DFT results

Formula, Symmetry, Case, Theory, Remark, Result
4H-SiC, -, "S atom occupying a C lattice site (SC), at a hexagonal (h) C lattice site, total spin moment 1 μB in the +1 charge state and 0 μB in the 0 charge state", r2SCAN, -, mass-weighted displacement ΔQ between charge states +1 and 0 1.14 amu^½ Å; largest atomic displacement between the +1 and 0 charge states 0.17 Å
amorphous Al2O3 with 7.2×10¹⁴ OH/cm², -, "reaction O-H* + MoO2Br2 → O-MoO2Br* + HBr, surface cell area 1.11 nm², p = 10 Pa", transition-state theory on optB88-vdW//r2SCAN+rVV10, r2SCAN+rVV10 missed its lab check on sticking probabilities; includes a surface proton's move; one patch of a glass that a learned potential made; other bonds change too; the slab has a lower form, "activation energy of the reaction from the adsorbed state, from the local Arrhenius slope at 250 °C 0.55 eV; log10(k/s⁻¹) from the adsorbed state at 250 °C 8.0"
gaseous TiOCl, -, name: chlorooxotitanium, r2SCAN-D4//ωB97X-D3(BJ), not checked against measurements; an electronic state is unsure, anion VDE 1.66 eV
the transition state of the gas-phase protolysis MoO2I2 + CH3OH → MoO2(CH3O)I + HI, -, singlet path, ωB97X-D3(BJ), -, d(H–I) of the forming bond 1.76 Å; H–I Mayer bond order (forming bond) 0.70
monoclinic HfO2(010) between Pt(111) electrodes, -, model's only Hf atom bonded to five O and two Pt in the monoclinic HfO2(010) in a stack, PBEsol on r2SCAN geometries, atoms' shifts narrowly missed their lab check; one small model of the interface; the shift's zero is unsure by a few tenths of an eV; the frozen core made Hf's shifts 21% too large in test molecules, initial-state Hf 4f binding-energy shift (relative to the mean line 3 to 5.5 Å from the metal in the monoclinic HfO2(010)) 0.46 eV
Al, Fm-3m, "substitutional Si on the Al site at the 1/2⟨110⟩ edge dislocation, b = 1/2⟨110⟩, line direction ⟨112⟩, slip plane (111), defect spacing of 9.8 Å along the line", PBEsol, -, "nearest-neighbor distance of Si in the bulk 2.82 Å; net charge on the silicon atom from Löwdin population analysis, in the bulk 0.05 e"
Ti2N, P42/mnm, "Cu migration by the vacancy mechanism, on Ti's site, paired with a vacancy of Ti, rich limits set by the pure elements or spontaneous vacancies, ignoring other compounds", PBEsol on r2SCAN geometries, the same calculation in r2SCAN missed its lab check; diffusion in real samples may be far faster, "activation energy of diffusion with equilibrium vacancies, Ti-rich 6.00 eV; activation energy of diffusion with equilibrium vacancies, N-rich 3.79 eV"
"polar orthorhombic (Pca21) Hf0.5Zr0.5O2 with Y on 3.12% of the cation sites, Ga on 3.12% of the cation sites and compensating vacancies on 1.56% of the O sites", -, "stress-free, one quasi-random Hf15Zr15YGaO63 cell, single domain, axis 1 the long one and 3 along the polarization as counted from fluorite", LDA, not checked against measurements, "piezoelectric coefficient d33 -2.4 pm/V; piezoelectric coefficient d31 0.4 pm/V; piezoelectric coefficient d32 -2.6 pm/V; piezoelectric coefficient d15 -0.3 pm/V; piezoelectric coefficient d24 11.3 pm/V; d33,f (clamped film, along c) -3.26 pm/V"
pristine (-111) facet of monoclinic-phase HfO2, -, "ordered monolayer of the phosphonic acid C12H11O3P (R-PO(OH)2 → RPO3H* + H*, R = biphenyl-4-yl, H* on a surface anion), 4.58 × 10¹⁴ molecules/cm², 2 per cell", rev-vdW-DF2, "not checked against measurements; a proton has passed between the heads, so the equation gives their average form", reaction energy per molecule relative to the uncoated surface and gas-phase molecules (negative = favorable) -3.15 eV; grafting energy per unit area from the vapour onto the ungrafted surface (negative = favourable) -14.4 eV/nm²
β-Si3N4(0001) terminated with 6.0 OH/nm² and 6.0 NH/nm², -, "etch step (*N)2(*NH)SiF + HF(g) + H2O(g) → (*N)(*NH)SiF2 + *NH + H2O(g) (HF breaking the Si-N back bond (to *N), with H2O as the proton's relay), 1.50 nm² surface cell", r2SCAN+rVV10, "the surface is metastable, as it has a lower form", length of the newly formed Si-F bond in the product 1.60 Å; length of the newly formed N-H bond in the product 1.02 Å
short-circuited Pt(001)/KNbO3(001)/Pt(001) capacitor with a tetragonal P4mm film, -, "17 cation planes thick, ending in NbO2, fcc Pt strained to fit the film, abrupt single-domain model", PBEsol on r2SCAN+rVV10 geometries, "the same calculation in HSE06 missed its lab check; sensitive to the k-mesh; carriers spilled into the film in r2SCAN+rVV10, so barriers and fields reflect a pinned band edge, not the interface", Φn (P pointing away from the interface) -0.02 eV; electron Schottky barrier height with polarization pointing toward the interface -0.49 eV; hole injection barrier at the electrode from which the polarization points away 1.57 eV; Φp (P pointing toward the interface) 2.04 eV
single oxygen vacancy with an added NH unit near the amorphous HfO2/amorphous In2O3 heterointerface, -, "a-HfO2 side of interface 1, d = 5.4 Å", r2SCAN, one site in one model; a metastable level in HSE06; the passivant doesn't stay bonded at the defect; includes a wider rearrangement of the stack; the same calculation in HSE06 missed its lab check, thermodynamic transition level ε(+4/+3) relative to the valence band maximum of amorphous In2O3 0.70 eV
clean Cu(111), -, "reaction Ru(EtCp)2 → Ru(EtCp)* + EtCp* (Ru(EtCp)2 = bis(ethylcyclopentadienyl)ruthenium) at a full inhibitor layer of butylamine (bound by BuNH2 → C4H10N* + ½ H2; 6.1 per nm²), 1.48 nm² supercell", r2SCAN+rVV10, "not checked against measurements; a surface atom is drawn up, over an unknown barrier; from a constrained structure, not a true saddle; its electronic state is in doubt", "TS energy relative to separated reactants 4.27 eV; ETS − EIS, with the adsorbed state as initial state (IS) 4.69 eV; ETS(inhibited) − ETS(uninhibited), each at its best site 4.41 eV"
amorphous Ga-Zn oxide (Ga:Zn = 1:1), -, "Ga atom (with a share of the trapped electrons; neighbours O at 1.88, 1.88 and 1.92 Å; nearest metal Ga at 2.48 Å; 4.72 Å from the defect) at an O vacancy holding one H (charge -1; as H on metal; the missing O was bonded to 2 Ga and 1 Zn; nearest metals Ga at 1.9 Å, Zn at 1.9 Å, Ga at 2.4 Å, Zn at 3.2 Å and Ga at 3.3 Å)", LAK on r2SCAN geometries, "such values missed their lab check; a learned potential made the glass; metals trap two of the electrons, and in HSE06 such forms are almost never as stable as charge +1", ⁷¹Ga QCC (C_Q) -24.2 MHz; asymmetry parameter η of the electric field gradient tensor 0.46
amorphous In-Ga-Zn oxide (In:Ga:Zn = 4:1:1), -, "In atom (neighbours O at 2.00, 2.06, 2.14, 2.16 and 2.40 Å; nearest metal In at 3.04 Å; 2.34 Å from the defect) at an O vacancy (charge +2; the missing O was bonded to 1 In, 1 Ga and 2 Zn; nearest metals In at 2.3 Å, Zn at 2.4 Å, Zn at 2.5 Å, Ga at 3.1 Å and Zn at 3.2 Å)", r2SCAN, "such values missed their lab check, which had only other elements; a learned potential made the glass; includes a lasting rearrangement of the glass", ¹¹⁵In C_Q -386 MHz; asymmetry parameter η of the electric field gradient tensor 0.76
"SiCl2N(CH3)2* -> SiClN(CH3)2* + Cl* on δ-Ni2Si(100) with Ni termination, in the b < a < c setting", -, -, harmonic transition-state theory on RPBE//rev-vdW-DF2, -, "decadic logarithm of the forward rate coefficient in s⁻¹ at 200 °C 9.0; decadic logarithm of the forward rate coefficient in s⁻¹ at 300 °C 9.6; decadic logarithm of the forward rate coefficient in s⁻¹ at 400 °C 10.1; log10 of the reverse rate coefficient in s⁻¹ per surface site at 300 °C, for unit coverages of the reacting species 8.9"
the gas-phase dissociative electron attachment e⁻ + RuF(OH) → RuF + OH⁻, -, -, r2SCAN-D4//ωB97X-D3(BJ), not checked against measurements, thermochemical threshold at 0 K 2.66 eV
clean Ta(110), -, "ordered monolayer of the thiol C8H18S (R-SH → RS* + ½ H2, R = octyl), 5.21 × 10¹⁴ molecules/cm², 2 per cell", rev-vdW-DF2, this kind of calculation missed its lab check; such changes were mostly too negative, ΔΦ -2.59 eV
wurtzite GaN, P63mc, "Li on Ga's site, net spin 3 μB at charge +1 and 2 μB at charge 0", HSE06, the same atoms are lower as another defect; the spin is unsure; such values missed their lab check, "ħΩ (charge +1, +1/0 configuration coordinate) 32 meV; Franck–Condon shift dFC in charge state 0, from the geometry of charge state +1 0.51 eV; dimensionless Huang–Rhys coupling constant S for the defect relaxing in charge state 0 from its charge +1 geometry 11; ħΩ (charge 0, +1/0 configuration coordinate) 39 meV; luminescence band width at 0 K for capture of an electron by the defect with charge +1 0.29 eV"
decomposition of Si3H8* to SiH3SiH2SiH2* + H* over silicon-terminated tetragonal MoSi2(112) with preadsorbed oxygen (12.1 atoms/nm²), -, surface cell area 1.24 nm², rev-vdW-DF2, this method missed its lab check on clean surfaces' barriers; the layer has a lower arrangement that the search missed; the surface itself rearranges; may include a further rebuilding of the surface; any barrier to entering the layer is left out; the saddle is mainly another motion than the bond's breaking, "Ea,app (from the gas-phase reactant) -0.01 eV"
the gas-phase dissociative ionization e⁻ + As(O)H2 → AsH2⁺ + O + 2 e⁻, -, -, r2SCAN-D4//ωB97X-D3(BJ), not checked against measurements, thermochemical threshold at 0 K 13.15 eV
intermediate in the gas-phase ligand-exchange reaction Nb(CH3O)5 + Al(CH3)3 → Nb(CH3O)4(CH3) + Al(CH3O)(CH3)2, -, "singlet spin state, old bonds retained alongside the new", ωB97M-V//ωB97X-D3(BJ), not checked against measurements, "H_rel (298 K, separated reactants as zero) -121.4 kJ mol⁻¹"
a-SiO2 with OH coverage of 4.1 nm⁻², -, "N atom (in a molecule with no bond to the surface; bonded to 2 N; accepting an H bond from O) of intact adsorbed benzotriazole, adsorption density 0.69 nm⁻²", r2SCAN on r2SCAN+rVV10 geometries, "one small patch, and a learned potential made the glass; the surface is metastable, as it has a lower form", "Bader charge on N in the ground state -0.10 e; q_Bader(N) with the core hole (hole charge included) -0.38 e; screening electrons gained by the adsorbate with the core hole (Bader count, which overstates charge transfer) 0.12"
a-In–Ga–Zn–O with cation ratio In:Ga:Zn = 5:1:3, -, "In atom (neighbours O at 2.11, 2.12, 2.12, 2.14 and 2.15 Å; nearest metal Ga at 3.04 Å; 4.42 Å from the defect) at an O vacancy (charge +1; the missing O was bonded to 3 In and 1 Zn; nearest metals Zn at 1.9 Å, In at 2.1 Å, In at 2.2 Å, In at 2.8 Å and Zn at 3.0 Å)", HSE06 on r2SCAN geometries, not checked against measurements; a learned potential made the glass; it may ionize in a larger cell; this method's Ga and In couplings were 30 to 70% too small in two measured radicals; the isotropic part lacks core polarization; this form is never the stable one in HSE06, Fermi contact term for ¹¹⁵In 200 MHz; principal ¹¹⁵In hyperfine coupling constant of least magnitude 195 MHz; ¹¹⁵In hyperfine coupling tensor principal component (intermediate in magnitude) 196 MHz; ¹¹⁵In hyperfine coupling tensor principal component (largest in magnitude) 210 MHz
the aqueous equilibrium [Co(H2O)6]³⁺ ⇌ [Co(OH)(H2O)5]²⁺ + H⁺, -, -, r2SCAN-D4/SMD//B3LYP-D4 with 12 explicit outer waters, the same calculation in ωB97M-V/SMD missed its lab check; the method's mean absolute error on like measurements is 2.6 log units, acid ionization constant (pK_a) at 25 °C -1.1
a-In–Ga–Zn–O with cation ratio In:Ga:Zn = 3:1:2, -, "In atom (bonded to 5 O; 2.83 Å from the defect) at interstitial H (charge -1; as H on metal; nearest metals Zn at 1.7 Å, In at 1.9 Å, In at 2.8 Å, Zn at 3.0 Å and Zn at 3.2 Å)", r2SCAN, "such values missed their lab check, which had only other elements; a learned potential made the glass; usually not the lowest form at this charge; includes a lasting rearrangement of the glass; the sign means little, as η is near 1", ¹¹⁵In C_Q 127 MHz; asymmetry parameter η of the electric field gradient tensor 0.93
"bare tetragonal W2N(001), of the β-Mo2N type", -, "reaction H2 → H* + H* (on the surface's metal atoms), 1.46 nm² supercell", r2SCAN+rVV10, this method missed its lab check on barriers; the slab has a lower form, TS energy relative to separated reactants -0.80 eV
free pair of neutral tin and barium atoms, -, "zero of energy at infinitely separated atoms, lowest electronic state obtained", scalar-relativistic CCSD(T), not checked against measurements, interaction potential at an internuclear distance of 2.8 Å -0.646 eV
h-BN, P63/mmc, Se atom occupying a N lattice site (SeN), r2SCAN+rVV10, -, "unpaired electron number in the q = +1 state 0.0; unpaired electron number in the q = 0 state 1; unpaired electron number in the q = -1 state 0.0; on-site magnetic moment of Se in the 0 charge state, integrated over the PAW sphere 0.06 μB"
hydrolytic Si–N scission mediated by aqueous H3PO4 in a Si(NH2)(OH)2-N(SiH3)2 cluster representing silicon nitride, -, "associative pathway, 3 additional explicit waters, etchant concentration 1 mol/L", LC-ωPBE-D3(BJ)/SMD//B3LYP-D4, this method missed its lab check; ωB97M-V's Si-N barriers are far below those from measured etch rates, Gibbs free energy barrier at 25 °C (largest rise from the reactants or any preceding minimum) 25.6 kJ mol⁻¹; log10 of the reaction rate per bond in 1/s from the Eyring equation at 25 °C with 1 M etchant 8.3
N on O's site in amorphous In-Ga-Zn oxide (In:Ga:Zn = 2:1:3), -, "at an O site originally bonded to Zn at 1.98 Å, Zn at 2.08 Å, In at 2.17 Å, In at 2.22 Å", HSE06, "a learned potential made the glass; not checked against measurements, and a related check on crystals missed; a single hole may be bound too weakly; one site in one model", correlation energy U 0.21 eV
one tantalum atom on free-standing monolayer 1H-TaS2 with oxygen in place of one sulfur of the upper face, -, -, rev-vdW-DF2, the same calculation in r2SCAN+rVV10 missed its lab check, "binding energy at the global-minimum site with respect to the free atom, positive if bound 7.90 eV; relative energy of the permeation transition state (reference: isolated atom) -5.20 eV; energy at the most stable site relative to bulk Ta 0.36 eV; energy of the penetration transition state referenced to bulk Ta 3.05 eV; energy relative to an adatom on the pristine sheet at its deepest site -0.56 eV; energy of the penetration transition state referenced to the adatom on the pristine sheet 2.13 eV"